TiMgTeO<sub>6</sub> in P321; HSE06 hybrid DFT; computed E<sub>g</sub>^dir: 4.20 eV; computed band gap in the presence of spin-orbit coupling: 4.11 eV
Fe2Co in P-3m1, (10-12) surface; r2SCAN meta-GGA; vacuum work function: 4.32 eV
Mg<sub>2</sub>As<sub>2</sub>O<sub>7</sub> in C2/c; an optimally tuned hybrid (PBE-based, with a spin-orbit correction); computed optimally tuned hybrid-functional separation between the lowest direct gap and the fundamental gap: 0.00 eV
GdMnHf16(CN2)9N18 in P3; r2SCAN meta-GGA; density: 7.83 g/cm³; energy above the lowest-energy combination of other phases: 32 meV per atom; cohesive energy: 6.77 eV per atom
RhSbS in Pca21; r²SCAN+rVV10; mean atomic volume: 18.5 Å³ per atom
phenacite-type Ge<sub>3</sub>N<sub>4</sub>; r2SCAN meta-GGA (remark: with most of the surface rearranged); weighted surface energy of the Wulff shape: 1.84 J m⁻²; equilibrium morphology flatness: 1; crystal elongation from the Wulff construction: 1.35; equilibrium crystal shape (ECS) sphericity Ψ: 0.92; 5 nm particle formation energy: 0.022 eV per atom
LiCrSiO4 in P4122; r²SCAN+U; formation energy per atom: -2.70 eV per atom
Zr2GeSiSe2 in P-4m2; r2SCAN meta-GGA; shear elastic modulus: 74 GPa; elastic modulus (E): 181 GPa
Be<sub>2</sub>CdSe<sub>3</sub> in Cmc2<sub>1</sub>, (0 1 0)-oriented surface; r2SCAN meta-GGA; surface energy σ: 0.42 J m⁻²
Ga<sub>2</sub>ZnP<sub>2</sub>S in Pmn2<sub>1</sub>, carriers: holes; HSE06 hybrid DFT (remark: or more); m<sub>h</sub>* in the heaviest direction (HSE06): 50 m₀
Hf7TaN11 in Cm; a learned potential, on a structure that the potential relaxed and DFT didn't; MLIP-relaxed volume (no DFT relaxation): 14.49 Å³ per atom; E<sub>f</sub> (MLIP energy and geometry, not DFT-relaxed): -1.537 eV per atom; machine-learned force field energy above the hull of competing phases (MLFF-optimised geometry, not optimised by DFT): 150 meV per atom
SrCaNi2B2N2 in P4/nmm; r²SCAN+rVV10; surface energy for the energetically favored orientation and termination: 0.62 J m⁻²; work function of the most stable termination of the lowest-energy surface: 1.95 eV
β-PbO<sub>2</sub> in P4<sub>2</sub>/mnm; r2SCAN meta-GGA; formation energy per atom: -0.95 eV per atom [measured: formation enthalpy -276.65 kJ/mol (298 K)]
InZr<sub>3</sub>CsSb<sub>4</sub> in P6/mmm, (0001)-oriented surface; r²SCAN+rVV10; vacuum work function: 3.59 eV
CdLa<sub>2</sub>Te<sub>4</sub> in Fd-3m; r²SCAN+rVV10; formation energy per atom: -1.38 eV per atom
AcSiSe<sub>3</sub> in P2<sub>1</sub>/c; r²SCAN+rVV10; shear elastic modulus: 21 GPa; elastic modulus (E): 54 GPa
PtNiGe<sub>2</sub> in Pmn2<sub>1</sub>, (0 1 2)-oriented surface, spin polarisation off; r2SCAN meta-GGA; surface energy σ: 1.32 J m⁻²
Cd<sub>2</sub>Hg<sub>4</sub>Hf<sub>6</sub>Sc<sub>15</sub>B<sub>36</sub> in C2/m; r2SCAN meta-GGA; mean atomic volume: 11.7 Å³ per atom
Al<sub>4</sub>Cd<sub>2</sub>S<sub>7</sub> in Fmm2; G0W0 from r²SCAN (with r²SCAN's spin-orbit coupling added); computed minimum direct band gap (G0W0+SOC): 3.29 eV; smallest vertical gap minus band gap by single-shot GW including spin-orbit effects: 0.12 eV
HfLa<sub>2</sub>O<sub>5</sub> in Pnma, (2 1 0)-oriented surface; r2SCAN meta-GGA; ionisation energy I at the semilocal level: 6.14 eV; χ (semilocal DFT): 1.55 eV
FeMnAs in F-43m, elements: metals; r2SCAN meta-GGA; formation energy E<sub>f</sub> of the most favorable swap defect between two different elements: 0.35 eV
Ta<sub>40</sub>ScSb<sub>8</sub>Se<sub>8</sub> in P4/mmm; r2SCAN meta-GGA; density: 12.16 g/cm³; energy above the lowest-energy combination of other phases: 77 meV per atom; cohesive energy: 6.66 eV per atom; DOS(E<sub>F</sub>): 0.50 per eV per atom
ScMoCo2SiAs in Pmn21; r²SCAN+rVV10; mean atomic volume: 13.4 Å³ per atom
GaPd<sub>4</sub>Ni<sub>2</sub>Si<sub>5</sub> in Pmc2<sub>1</sub>; r2SCAN meta-GGA; mean atomic volume: 13.9 Å³ per atom